CrPS4 (C2/m) by rev-vdW-DF2 (remark: doubtful) => m_h* (harmonic average over directions) 1.150 m₀